Calculated properties

According to DFT (LDA), hexagonal vanadium digermanide (P6$_{2}$22) has a near-Fermi-level density of states (DOS, window half-width ≈ 0.2 eV) of 0.648 states/eV per atom.

According to AM05, orthorhombic CuCoSi$_{2}$ (Pmc2$_{1}$) has a near-Fermi-level density of states (DOS, window half-width ≈ 0.2 eV) of 0.298 states/eV per atom.

At the DFT (PBEsol) level, tetragonal Rh$_{2}$ThSi$_{2}$ (100) (I4/mmm) (thickness t = 4.1 Å) shows a near-Fermi-level density of states (DOS, window half-width ≈ 0.2 eV) of 0.886 states/eV per atom.

According to optB88-vdW, a (110)-oriented film of CdPtY (approximately 8 Å thick, with Hg on the outermost Cd sites) has a near-Fermi-level density of states (DOS, window half-width ≈ 0.2 eV) of 0.611 states/eV per atom.

According to DFT (PBEsol), the (11-20) surface of LuYPCl (R3m) (3.9 Å film) has a near-Fermi-level density of states (DOS, window half-width ≈ 0.2 eV) of 0.678 states/eV per atom.

According to DFT (r2SCAN), the (100) surface of LiFeAs (P4/nmm) (7.6 Å film) has a near-Fermi-level density of states (DOS, window half-width ≈ 0.2 eV) of 0.452 states/eV per atom, a spin polarisation of the electronic states near the Fermi level of 22.15 % and a largest atomic spin magnetic moment of 2.523 Bohr magnetons.

At the DFT (PBE) level, hexagonal Zn$_{4}$AuY (11-20) (P6/mmm) (thickness t = 4.4 Å) (remark: doubtful) shows a near-Fermi-level density of states (DOS, window half-width ≈ 0.2 eV) of 0.631 states/eV per atom.

At the PBE+D3(BJ) level, rhombohedral NbSSe (R3m) shows a near-Fermi-level density of states (DOS, window half-width ≈ 0.2 eV) of 0.852 states/eV per atom and an average band velocity magnitude at E$_{F}$ of 2.484 10⁵ m/s.